When an N atom (in a molecule with no bond to the surface; bonded to 2 C and Sn; one of 3 alike) of intact adsorbed Sn(NMe2)4 on amorphous SiO2 with 4.1 OH per nm² (coverage 0.69 per nm²) is calculated with PBEsol ΔSCF on r²SCAN+rVV10 geometries (remark: its lab check passed, but had no case like this; one small patch, and a learned potential made the glass; the surface is metastable, as it has a lower form; at best metastable, as a reacted form is lower), the N 1s core-level binding energy (CLBE, from the surface's pre-adsorption vacuum level, aligned to one measured peak) is 404.21 eV.
We ran HSE06 ΔSCF on r²SCAN+rVV10 geometries on a surface N atom (bonded to 3 H and Si; donating an H bond to Cl, donating an H bond to N; level with the adsorbate-free surface's top heavy atom) beside reacted HCl (split into Cl (with no bond to the surface) and H (on N)) on β-Si3N4(0001) with 6.0 NH2 and 6.0 NH per nm² (coverage 0.67 per nm²) (remark: its lab check passed, but had no case like this; other products may be lower) and found that its N 1s core-level binding energy (CLBE, from the surface's pre-adsorption vacuum level, aligned to one measured peak) is 404.71 eV and its N 1s core-level shift with respect to the substrate line is 4.27 eV.